Relaxed structures from a DFT study of these cases:
- P on Si's site with added H near the interface of SiO2 on the polar faces of 4H-SiC
- P on Si's site near the interface of SiO2 on the polar faces of 4H-SiC

They can include metastable forms and reference structures, such as a clean host or a free molecule. Learned potentials proposed many of the starting structures, and made any amorphous part.

A periodic cell (C91H9O63PSi119, charge +2), relaxed in r2SCAN:
283
Lattice="11.0972 0 0 -0.4268 11.089 0 -0.8096 0.6209 25.9901" pbc="T T T"
C 4.064 4.627 0.494
C 4.933 1.628 0.639
C 3.176 7.616 0.611
C 10.854 0.105 0.75
C 7.963 1.034 0.722
C 1.89 2.377 0.742
C 0.976 5.292 0.705
C 6.158 6.855 0.684
C 8.279 9.019 0.689
C 2.322 10.552 0.743
C 10.015 3.044 0.77
C 7.034 3.881 0.767
C 9.187 6.058 0.798
C 0.188 8.282 0.789
C 5.303 9.808 0.77
Si 2.758 5.845 1.144
Si 3.63 2.893 1.214
Si 7.033 10.313 1.239
Si 1.465 0.657 1.349
Si 6.596 2.167 1.33
Si 5.738 5.122 1.272
Si 7.852 7.311 1.32
Si 4.88 8.076 1.31
Si 1.905 8.809 1.313
Si 9.986 9.492 1.345
Si 4.035 11.037 1.343
Si 0.608 3.571 1.357
Si 8.739 4.308 1.367
Si -0.219 6.574 1.404
Si 9.636 1.361 1.47
C 2.753 5.836 3.116
C 1.476 0.668 3.241
C 6.598 2.144 3.23
C 3.623 2.892 3.155
C 0.623 3.6 3.248
C 5.729 5.103 3.185
C 7.873 7.307 3.215
C 4.883 8.063 3.208
C 1.916 8.793 3.215
C 7.031 10.302 3.177
C 4.038 11.029 3.234
C 9.605 1.387 3.316
C 8.737 4.35 3.252
C -0.214 6.558 3.268
C 10.006 9.513 3.253
Si 6.172 0.423 3.846
Si 3.191 1.175 3.841
Si 5.311 3.379 3.828
Si 2.345 4.118 3.804
Si 7.435 5.583 3.831
Si 4.45 6.333 3.807
Si 1.502 7.061 3.829
Si 9.579 7.773 3.825
Si 6.594 8.561 3.816
Si 3.616 9.3 3.847
Si 0.648 10.027 3.823
Si 8.716 10.757 3.846
Si 0.216 1.891 3.899
Si 8.299 2.63 3.875
Si 10.449 4.83 3.865
C 5.316 3.373 5.739
C 2.345 4.119 5.727
C 7.441 5.591 5.738
C 4.452 6.337 5.723
C 1.488 7.066 5.746
C 9.582 7.771 5.736
C 6.597 8.553 5.739
C 0.656 10.029 5.744
C 6.179 0.409 5.753
C 3.186 1.166 5.756
C 0.206 1.893 5.785
C 8.303 2.631 5.776
C 10.445 4.839 5.757
C 3.615 9.296 5.753
C 8.728 10.752 5.753
Si 10.05 9.495 6.079
Si 8.73 4.367 6.349
Si -0.215 6.555 6.342
Si 7.859 7.313 6.343
Si 1.487 0.678 6.401
Si 9.593 1.406 6.38
Si 6.587 2.134 6.375
Si 3.616 2.888 6.381
Si 0.648 3.624 6.371
Si 5.723 5.103 6.352
Si 2.763 5.835 6.374
Si 4.884 8.056 6.366
Si 1.925 8.784 6.376
Si 7.01 10.264 6.39
Si 4.04 11.021 6.386
H 9.472 10.099 7.552
C 5.716 5.111 8.242
C 1.477 0.675 8.298
C 9.577 1.405 8.264
C 6.593 2.131 8.263
C 3.614 2.888 8.285
C 0.643 3.633 8.258
C 8.741 4.423 8.26
C 2.741 5.849 8.278
C -0.283 6.578 8.252
C 7.902 7.295 8.259
C 4.894 8.062 8.267
C 1.896 8.797 8.268
C 7.022 10.267 8.293
C 4.035 11.021 8.287
C 9.972 9.583 8.396
P 9.153 6.114 8.838
Si 7.874 0.921 8.938
Si 1.918 2.41 8.938
Si 10.052 3.119 8.871
Si 6.97 3.866 8.856
Si 4.02 4.609 8.929
Si 1.051 5.336 8.928
Si 6.143 6.814 8.91
Si 3.186 7.565 8.926
Si 0.203 8.31 8.895
Si 5.301 9.786 8.936
Si 2.332 10.531 8.928
Si -0.214 0.252 8.994
Si 4.882 1.656 8.952
Si 8.25 9.034 8.992
C 9.15 6.115 10.623
C 10.046 3.099 10.724
C 6.974 3.851 10.698
C 7.876 0.926 10.844
C 1.903 2.42 10.841
C 4.03 4.616 10.832
C 1.044 5.351 10.825
C 6.156 6.832 10.796
C 3.182 7.577 10.827
C 0.173 8.315 10.775
C 8.278 9.045 10.845
C 5.303 9.79 10.836
C 2.319 10.534 10.812
C -0.67 11.298 10.849
C 4.874 1.657 10.877
Si 8.717 4.338 11.117
Si 1.478 0.691 11.449
Si 5.759 5.094 11.416
Si -0.252 6.574 11.403
Si 7.855 7.304 11.421
Si 1.891 8.813 11.434
Si 10.005 9.559 11.434
Si 9.576 1.439 11.499
Si 6.595 2.165 11.477
Si 3.597 2.909 11.525
Si 0.6 3.629 11.484
Si 2.761 5.852 11.476
Si 4.889 8.07 11.487
Si 7.001 10.292 11.481
Si 4.015 11.006 11.502
C 8.734 4.364 12.835
C 1.475 0.69 13.292
C 5.807 5.088 13.286
C -0.3 6.548 13.291
C 7.896 7.273 13.297
C 1.866 8.806 13.302
C 10.011 9.57 13.289
C 6.614 2.187 13.401
C 0.558 3.638 13.424
C 2.774 5.868 13.373
C 4.911 8.062 13.419
C 7.011 10.29 13.355
C 4.012 10.988 13.415
C 9.577 1.467 13.459
C 3.577 2.93 13.48
Si 7.625 5.446 13.825
Si 8.347 2.896 13.904
Si 10.19 4.805 13.869
Si 1.411 7.083 13.911
Si 9.588 7.827 13.871
Si 0.614 10.058 13.917
Si 6.158 0.438 13.996
Si 3.161 1.156 13.995
Si 0.224 1.886 14.026
Si 5.34 3.422 13.993
Si 4.546 6.307 13.951
Si 6.652 8.535 13.99
Si 8.719 10.789 13.966
Si 2.24 4.206 14.07
Si 3.547 9.223 14.056
C 8.713 4.423 15.162
H 1.223 7.148 15.355
O 9.532 7.95 15.496
O 6.038 0.442 15.602
O 2.958 1.034 15.62
O 5.511 3.637 15.615
O 4.791 6.171 15.571
O 6.988 8.56 15.612
O 0.665 10.227 15.556
O 8.728 10.521 15.588
O 0.435 1.677 15.676
O 1.975 4.492 15.675
O 3.309 8.939 15.66
H 8.694 4.458 16.249
Si 8.482 9.01 16.166
Si 1.531 0.557 16.259
Si 5.178 4.923 16.554
Si 2.382 5.138 17.123
O 2.426 6.755 17.096
Si 3.07 8.248 17.135
Si 6.221 0.746 17.173
H 10.419 1.799 17.151
O 7.449 1.783 17.312
O 3.864 4.573 17.419
O 6.267 5.293 17.676
O 8.753 8.959 17.726
O 4.883 1.444 17.774
O 4.54 8.178 17.786
O 1.647 0.427 17.852
O 6.09 10.395 17.866
O 10.007 1.524 17.98
O 2.085 9.117 18.075
O 1.483 4.579 18.341
Si 8.595 2.157 18.396
O 8.716 3.78 18.511
Si 5.575 9.063 18.646
O 8.946 6.483 18.703
Si 8.384 7.983 18.963
Si 1.469 10.328 18.963
O 6.771 8.06 19.057
Si 4.552 2.215 19.169
O 2.988 2.602 19.281
Si 5.883 5.041 19.279
O 5.488 3.484 19.419
Si 8.703 5.077 19.488
O 0.049 10.014 19.649
Si 1.876 3.696 19.665
O 8.133 1.458 19.782
H 4.829 5.934 19.751
O 4.839 9.561 19.979
O 0.525 2.985 20.209
O 7.232 5.23 20.151
O 2.491 10.667 20.193
O 4.954 1.168 20.325
O 9.038 8.585 20.297
O 9.808 4.869 20.64
Si 4.047 10.763 20.686
Si 10.081 9.698 20.823
O 2.431 4.65 20.883
Si 8.658 1.172 21.278
Si -0.521 3.601 21.298
O 9.245 10.994 21.313
O 9.509 2.482 21.733
O 1.056 6.708 21.748
O -0.23 9.042 22.082
O 7.348 0.927 22.221
Si 1.644 5.253 22.171
O 4.517 10.65 22.235
O 0.401 4.228 22.502
Si 0.194 7.647 22.744
Si 5.621 11.512 23.064
O 9.966 6.801 23.192
O 2.527 5.518 23.508
O 5.224 1.557 23.84
O 1.135 7.917 24.048
O 8.826 4.461 24.091
O 4.11 3.696 24.217
O 9.772 2.03 24.311
O 5.089 5.978 24.306
O 3.941 8.173 24.255
O 6.688 8.233 24.271
O 2.401 10.113 24.326
O 8.715 10.366 24.325
O 6.16 10.645 24.312
O 0.003 11.226 24.324
O 2.617 1.585 24.362
Si 9.596 5.874 24.449
Si 3.68 5.173 24.587
Si 4.074 2.199 24.736
Si 2.445 8.553 24.742
Si 5.326 7.504 24.797
Si 7.32 9.661 24.815
Si 1.505 11.312 24.882
Si 9.636 11.62 24.864
Si 8.798 3.119 25.024
O 7.448 2.135 25.318
O -0.09 5.645 25.271
O 8.565 6.766 25.345
H 1.003 3.012 25.636
H 6.253 4.489 25.661
H -0.641 8.858 25.683
H 4.458 10.44 25.667

A periodic cell (C91H9O63PSi119, charge +2), relaxed in r2SCAN:
283
Lattice="11.0972 0 0 -0.4268 11.089 0 -0.8096 0.6209 25.9901" pbc="T T T"
C 4.056 4.624 0.494
C 4.926 1.623 0.638
C 3.169 7.614 0.616
C 7.957 1.029 0.724
C 1.885 2.368 0.74
C 0.968 5.289 0.71
C 6.154 6.852 0.689
C 8.274 9.015 0.69
C 2.315 10.547 0.746
C 10.848 0.101 0.75
C 10.009 3.037 0.77
C 7.024 3.875 0.76
C 9.18 6.054 0.798
C 0.181 8.278 0.793
C 5.301 9.805 0.775
Si 2.751 5.842 1.145
Si 3.623 2.887 1.212
Si 7.031 10.309 1.249
Si 6.589 2.161 1.327
Si 5.732 5.119 1.27
Si 7.849 7.31 1.327
Si 4.875 8.073 1.313
Si 1.895 8.806 1.322
Si 4.029 11.031 1.344
Si 1.457 0.648 1.356
Si 0.604 3.563 1.35
Si 8.73 4.302 1.357
Si -0.229 6.573 1.411
Si 9.979 9.489 1.353
Si 9.631 1.352 1.474
C 2.746 5.832 3.117
C 1.468 0.657 3.248
C 6.589 2.138 3.226
C 3.616 2.887 3.152
C 0.62 3.591 3.239
C 8.724 4.341 3.239
C 5.723 5.1 3.183
C 7.872 7.307 3.223
C 4.876 8.061 3.211
C 1.902 8.792 3.225
C 9.999 9.512 3.248
C 7.032 10.299 3.185
C 4.032 11.024 3.235
C 9.598 1.377 3.321
C -0.226 6.556 3.278
Si 6.168 0.416 3.844
Si 3.183 1.169 3.838
Si 5.305 3.375 3.822
Si 2.338 4.114 3.797
Si 10.437 4.813 3.836
Si 7.431 5.581 3.823
Si 4.444 6.33 3.804
Si 1.495 7.059 3.825
Si 6.589 8.56 3.819
Si 3.605 9.296 3.848
Si 0.209 1.882 3.897
Si 8.291 2.619 3.866
Si 9.576 7.797 3.854
Si 0.619 10.018 3.856
Si 8.723 10.74 3.879
C 6.171 0.404 5.749
C 5.309 3.372 5.736
C 2.338 4.118 5.725
C 10.426 4.798 5.72
C 7.434 5.585 5.731
C 4.447 6.336 5.722
C 6.593 8.552 5.741
C 3.185 1.166 5.754
C 0.201 1.885 5.785
C 8.289 2.621 5.766
C 1.477 7.058 5.751
C 9.585 7.795 5.76
C 3.603 9.291 5.759
C 0.624 10.026 5.767
C 8.726 10.746 5.776
Si -0.242 6.507 6.24
Si 8.712 4.35 6.329
Si 5.718 5.101 6.345
Si 7.865 7.309 6.328
Si 1.486 0.667 6.39
Si 9.579 1.392 6.37
Si 6.578 2.127 6.365
Si 3.611 2.887 6.374
Si 0.641 3.611 6.356
Si 2.759 5.834 6.366
Si 4.882 8.057 6.361
Si 1.9 8.794 6.367
Si 10.021 9.535 6.371
Si 7.017 10.269 6.386
Si 4.037 11.02 6.377
H -0.517 7.524 8.047
C 0.635 3.646 8.249
C 5.715 5.115 8.24
C -0.347 6.437 8.174
C 7.904 7.29 8.248
C 1.483 0.687 8.293
C 9.568 1.417 8.251
C 6.585 2.127 8.256
C 3.612 2.895 8.283
C 8.714 4.393 8.251
C 2.745 5.863 8.276
C 4.899 8.066 8.266
C 1.932 8.815 8.28
C 10.023 9.568 8.288
C 7.029 10.267 8.288
C 4.052 11.029 8.284
Si 6.955 3.853 8.85
P 9.091 6.061 8.827
Si -0.237 0.237 8.921
Si 7.874 0.92 8.925
Si 4.884 1.663 8.947
Si 1.914 2.417 8.93
Si 10.048 3.114 8.864
Si 4.023 4.613 8.925
Si 1.074 5.337 8.924
Si 6.147 6.82 8.903
Si 3.205 7.571 8.936
Si 8.311 9.058 8.931
Si 5.318 9.787 8.932
Si 2.362 10.57 8.929
Si 0.304 8.607 9.055
C 9.153 6.111 10.608
C 10.05 3.102 10.717
C 6.975 3.853 10.693
C 7.878 0.931 10.834
C 1.905 2.427 10.835
C 4.034 4.622 10.83
C 1.049 5.36 10.815
C 6.163 6.837 10.79
C 3.195 7.581 10.836
C 0.201 8.327 10.836
C 8.302 9.052 10.81
C 5.312 9.794 10.834
C 2.331 10.541 10.814
C -0.669 11.293 10.809
C 4.878 1.662 10.874
Si 8.719 4.333 11.114
Si 1.475 0.696 11.434
Si 5.764 5.1 11.412
Si -0.249 6.568 11.397
Si 7.865 7.316 11.4
Si 9.998 9.58 11.444
Si 9.582 1.436 11.48
Si 6.6 2.168 11.473
Si 3.6 2.913 11.521
Si 0.602 3.631 11.477
Si 2.769 5.857 11.478
Si 4.904 8.075 11.489
Si 1.931 8.824 11.47
Si 7.016 10.294 11.464
Si 4.028 11.014 11.503
C 8.739 4.369 12.831
C 1.477 0.695 13.281
C 5.813 5.094 13.282
C -0.295 6.553 13.282
C 7.905 7.281 13.281
C 1.881 8.814 13.323
C 10.016 9.58 13.291
C 7.021 10.293 13.343
C 9.583 1.471 13.448
C 6.62 2.192 13.397
C 0.562 3.644 13.417
C 2.779 5.873 13.373
C 4.92 8.067 13.42
C 4.02 10.994 13.416
C 3.582 2.935 13.476
Si 7.631 5.454 13.817
Si 8.353 2.9 13.898
Si 10.194 4.81 13.865
Si 1.417 7.085 13.913
Si 9.593 7.833 13.864
Si 0.62 10.068 13.919
Si 6.168 0.442 13.992
Si 3.165 1.162 13.988
Si 0.228 1.891 14.019
Si 5.346 3.426 13.989
Si 4.554 6.312 13.95
Si 6.662 8.541 13.982
Si 8.723 10.796 13.965
Si 2.245 4.209 14.068
Si 3.563 9.232 14.07
C 8.719 4.431 15.157
H 1.217 7.144 15.355
O 9.539 7.954 15.488
O 6.052 0.439 15.597
O 2.959 1.039 15.613
O 5.517 3.642 15.611
O 4.797 6.174 15.569
O 6.997 8.561 15.603
O 0.667 10.236 15.556
O 8.73 10.526 15.587
O 0.439 1.684 15.67
O 1.977 4.495 15.672
O 3.325 8.948 15.671
H 8.699 4.467 16.243
Si 8.488 9.013 16.162
Si 1.534 0.566 16.259
Si 5.183 4.926 16.552
H 10.418 1.805 17.149
Si 2.385 5.141 17.122
O 2.428 6.758 17.09
Si 3.075 8.25 17.142
Si 6.224 0.744 17.17
O 7.452 1.781 17.311
O 3.867 4.575 17.414
O 6.272 5.296 17.674
O 8.758 8.957 17.721
O 4.885 1.445 17.764
O 4.541 8.171 17.797
O 1.652 0.431 17.851
O 6.087 10.391 17.861
O 10.009 1.523 17.976
O 2.085 9.119 18.076
O 1.487 4.58 18.339
Si 8.597 2.156 18.397
O 8.719 3.779 18.506
O 8.951 6.481 18.697
Si 5.579 9.062 18.651
Si 8.39 7.982 18.96
Si 1.472 10.333 18.965
O 6.778 8.06 19.055
Si 4.556 2.215 19.162
O 2.994 2.606 19.276
Si 5.889 5.041 19.277
O 5.495 3.483 19.409
Si 8.709 5.076 19.485
Si 1.879 3.698 19.664
O 0.051 10.021 19.651
O 8.135 1.457 19.781
H 4.834 5.932 19.75
O 4.845 9.561 19.983
O 7.239 5.229 20.148
O 0.53 2.983 20.205
O 2.497 10.67 20.19
O 4.962 1.167 20.314
O 9.045 8.584 20.292
O 9.815 4.867 20.634
Si 4.052 10.766 20.685
Si 10.084 9.699 20.824
O 2.432 4.653 20.88
Si 8.658 1.171 21.28
Si -0.516 3.599 21.295
O 9.243 10.992 21.312
O 9.511 2.481 21.728
O 1.051 6.707 21.747
O -0.231 9.04 22.082
O 7.347 0.93 22.222
Si 1.644 5.254 22.17
O 4.516 10.656 22.235
O 0.405 4.224 22.499
Si 0.19 7.643 22.747
Si 5.621 11.515 23.068
O 9.961 6.797 23.191
O 2.525 5.521 23.506
O 5.221 1.561 23.84
O 8.822 4.457 24.094
O 1.13 7.913 24.05
O 4.098 3.693 24.216
O 9.765 2.024 24.307
O 5.084 5.975 24.309
O 3.934 8.168 24.26
O 6.68 8.232 24.272
O 2.395 10.108 24.328
O 8.709 10.361 24.326
O 6.156 10.644 24.312
O -0.002 11.222 24.325
O 2.613 1.577 24.361
Si 9.589 5.872 24.451
Si 3.675 5.171 24.588
Si 4.068 2.196 24.736
Si 2.439 8.55 24.748
Si 5.321 7.502 24.802
Si 7.315 9.659 24.82
Si 1.498 11.307 24.886
Si 9.63 11.615 24.867
Si 8.793 3.112 25.025
O 7.444 2.126 25.319
O -0.097 5.646 25.274
O 8.56 6.768 25.346
H 0.999 2.995 25.634
H 6.238 4.481 25.654
H -0.646 8.852 25.687
H 4.459 10.437 25.671

A periodic cell (C91H9O63PSi119, charge +2), relaxed in r2SCAN:
283
Lattice="11.0972 0 0 -0.4268 11.089 0 -0.8096 0.6209 25.9901" pbc="T T T"
C 4.057 4.628 0.496
C 4.928 1.629 0.64
C 3.168 7.619 0.62
C 7.958 1.034 0.73
C 0.969 5.294 0.715
C 6.155 6.857 0.691
C 8.274 9.021 0.695
C 10.848 0.105 0.757
C 1.883 2.374 0.751
C 10.01 3.042 0.779
C 7.029 3.883 0.768
C 9.182 6.06 0.804
C 0.181 8.284 0.797
C 5.302 9.81 0.778
C 2.315 10.553 0.751
Si 2.752 5.847 1.149
Si 3.624 2.893 1.215
Si 6.592 2.168 1.331
Si 5.733 5.124 1.273
Si 7.85 7.314 1.33
Si 4.875 8.078 1.314
Si 1.895 8.812 1.327
Si 7.032 10.315 1.252
Si 4.03 11.038 1.345
Si 1.456 0.653 1.363
Si 0.602 3.571 1.363
Si 8.735 4.309 1.37
Si -0.227 6.578 1.415
Si 9.979 9.494 1.359
Si 9.631 1.357 1.482
C 2.747 5.837 3.12
C 6.593 2.147 3.23
C 3.616 2.892 3.155
C 5.724 5.105 3.185
C 7.872 7.311 3.226
C 4.877 8.066 3.21
C 1.903 8.799 3.231
C 7.032 10.305 3.191
C 4.032 11.031 3.234
C 1.465 0.66 3.256
C 9.598 1.381 3.33
C 0.617 3.601 3.253
C 8.732 4.35 3.254
C -0.223 6.564 3.28
C 9.997 9.514 3.256
Si 6.167 0.426 3.843
Si 3.182 1.173 3.84
Si 5.305 3.38 3.825
Si 2.339 4.119 3.803
Si 7.431 5.585 3.828
Si 4.445 6.335 3.805
Si 1.495 7.064 3.833
Si 6.589 8.564 3.817
Si 3.608 9.303 3.846
Si 0.209 1.889 3.905
Si 8.295 2.629 3.875
Si 10.444 4.834 3.865
Si 9.578 7.794 3.857
Si 0.616 10.02 3.864
Si 8.724 10.745 3.884
C 6.168 0.418 5.746
C 5.309 3.376 5.737
C 2.341 4.12 5.728
C 7.434 5.588 5.735
C 4.449 6.339 5.723
C 6.592 8.557 5.739
C 3.18 1.167 5.754
C 0.199 1.892 5.79
C 8.297 2.634 5.775
C 10.442 4.84 5.758
C 1.487 7.066 5.75
C 9.579 7.789 5.761
C 3.611 9.301 5.752
C 0.613 10.019 5.786
C 8.727 10.745 5.792
Si 8.727 4.369 6.342
Si 5.719 5.104 6.344
Si -0.222 6.561 6.332
Si 7.86 7.309 6.324
Si 10.003 9.501 6.35
Si 1.48 0.669 6.394
Si 9.582 1.399 6.377
Si 6.582 2.139 6.367
Si 3.61 2.888 6.375
Si 0.643 3.621 6.366
Si 2.761 5.835 6.37
Si 4.882 8.06 6.357
Si 1.918 8.792 6.362
Si 7.003 10.279 6.371
Si 4.034 11.026 6.377
C 5.717 5.112 8.238
C 7.899 7.295 8.243
C 1.48 0.675 8.291
C 9.569 1.417 8.258
C 6.59 2.141 8.257
C 3.614 2.887 8.283
C 0.646 3.627 8.254
C 8.745 4.433 8.257
C 2.749 5.846 8.278
C -0.264 6.566 8.251
C 4.905 8.063 8.262
C 1.947 8.794 8.262
C 10.012 9.571 8.294
C 6.981 10.299 8.27
C 4.03 11.029 8.283
Si 6.973 3.872 8.85
P 9.162 6.121 8.834
Si -0.226 0.246 8.932
Si 7.871 0.938 8.928
Si 4.883 1.661 8.947
Si 1.919 2.405 8.932
Si 10.055 3.122 8.865
Si 4.024 4.604 8.925
Si 1.064 5.318 8.925
Si 6.144 6.809 8.902
Si 3.216 7.554 8.926
Si 0.33 8.237 8.905
Si 8.153 9.053 8.908
Si 5.281 9.792 8.931
Si 2.335 10.538 8.926
H 9.894 9.03 9.258
C 9.16 6.116 10.618
C 10.053 3.097 10.718
C 6.979 3.852 10.693
C 7.877 0.929 10.832
C 1.907 2.415 10.836
C 4.036 4.613 10.83
C 1.053 5.343 10.823
C 6.162 6.831 10.788
C 3.195 7.571 10.826
C 0.198 8.298 10.779
C 8.29 9.051 10.787
C 5.306 9.789 10.83
C 2.326 10.529 10.808
C -0.669 11.282 10.81
C 4.878 1.656 10.873
Si 8.723 4.336 11.11
Si 1.478 0.684 11.431
Si 5.765 5.093 11.412
Si -0.241 6.561 11.407
Si 7.864 7.308 11.399
Si 1.911 8.81 11.44
Si 10.016 9.561 11.433
Si 9.582 1.432 11.479
Si 6.598 2.167 11.47
Si 3.6 2.905 11.521
Si 0.606 3.621 11.481
Si 2.77 5.846 11.476
Si 4.899 8.067 11.485
Si 7.008 10.296 11.461
Si 4.02 11.007 11.498
C 8.741 4.364 12.828
C 1.476 0.684 13.278
C 5.814 5.087 13.281
C -0.292 6.542 13.291
C 7.905 7.277 13.277
C 1.876 8.803 13.303
C 10.016 9.565 13.278
C 7.02 10.287 13.337
C 9.583 1.462 13.443
C 6.619 2.186 13.393
C 0.563 3.633 13.42
C 2.781 5.865 13.372
C 4.919 8.06 13.414
C 4.018 10.986 13.411
C 3.582 2.927 13.476
Si 7.631 5.446 13.814
Si 8.353 2.893 13.893
Si 10.196 4.8 13.867
Si 4.553 6.305 13.948
Si 1.419 7.079 13.911
Si 9.594 7.821 13.862
Si 0.622 10.056 13.909
Si 6.166 0.436 13.987
Si 3.164 1.153 13.986
Si 0.228 1.881 14.017
Si 5.346 3.42 13.988
Si 6.66 8.534 13.977
Si 8.724 10.787 13.954
Si 2.245 4.201 14.069
Si 3.557 9.222 14.057
C 8.717 4.422 15.155
H 1.229 7.146 15.354
O 9.537 7.948 15.485
O 0.665 10.223 15.547
O 6.053 0.437 15.593
O 2.956 1.028 15.61
O 5.518 3.636 15.609
O 4.799 6.17 15.567
O 6.995 8.558 15.598
O 8.734 10.518 15.575
O 0.435 1.67 15.667
O 1.978 4.488 15.672
O 3.317 8.938 15.659
H 8.695 4.456 16.241
Si 8.487 9.008 16.157
Si 1.531 0.552 16.253
Si 5.185 4.921 16.55
H 10.42 1.798 17.15
Si 2.386 5.135 17.121
O 2.431 6.751 17.089
Si 3.074 8.245 17.135
Si 6.224 0.742 17.166
O 7.453 1.779 17.31
O 3.869 4.569 17.412
O 6.273 5.291 17.671
O 8.758 8.955 17.716
O 4.886 1.443 17.761
O 4.541 8.174 17.788
O 1.222 11.51 17.845
O 6.09 10.39 17.858
O 10.009 1.518 17.977
O 2.084 9.113 18.07
O 1.489 4.576 18.339
Si 8.598 2.153 18.396
O 8.721 3.777 18.504
Si 5.579 9.06 18.645
O 8.952 6.479 18.696
Si 8.39 7.979 18.956
O 6.777 8.057 19.049
Si 1.472 10.325 18.961
Si 4.556 2.212 19.16
O 2.994 2.602 19.277
Si 5.889 5.037 19.274
O 5.495 3.479 19.408
Si 8.709 5.074 19.484
O 0.052 10.015 19.65
Si 1.88 3.695 19.665
H 4.834 5.928 19.746
O 8.135 1.457 19.782
O 4.847 9.557 19.979
O 7.238 5.226 20.146
O 0.53 2.981 20.207
O 2.498 10.665 20.185
O 4.962 1.163 20.312
O 9.043 8.583 20.289
O 9.813 4.864 20.635
Si 4.053 10.761 20.682
Si 10.083 9.696 20.823
O 2.432 4.651 20.882
Si 8.658 1.169 21.28
Si -0.517 3.596 21.297
O 9.242 10.99 21.31
O 9.512 2.478 21.731
O 1.052 6.706 21.75
O -0.232 9.038 22.082
O 7.347 0.928 22.221
Si 1.644 5.252 22.172
O 4.518 10.653 22.233
O 0.404 4.223 22.5
Si 0.191 7.644 22.749
Si 5.619 11.514 23.067
O 9.963 6.798 23.196
O 2.526 5.518 23.508
O 5.218 1.56 23.838
O 8.822 4.461 24.101
O 1.132 7.916 24.051
O 4.106 3.697 24.22
O 9.767 2.03 24.315
O 5.084 5.981 24.311
O 3.935 8.175 24.264
O 6.682 8.236 24.275
O 2.394 10.115 24.332
O 8.709 10.368 24.331
O 6.156 10.647 24.315
O -0.003 11.227 24.33
O 2.612 1.585 24.366
Si 9.591 5.875 24.457
Si 3.677 5.174 24.59
Si 4.07 2.2 24.738
Si 5.321 7.507 24.805
Si 2.439 8.556 24.751
Si 7.315 9.664 24.823
Si 1.498 11.314 24.89
Si 9.63 11.621 24.873
Si 8.794 3.118 25.033
O 7.444 2.132 25.325
O -0.096 5.648 25.28
O 8.56 6.77 25.351
H 0.992 3.003 25.646
H 6.25 4.491 25.662
H -0.646 8.858 25.691
H 4.462 10.443 25.674
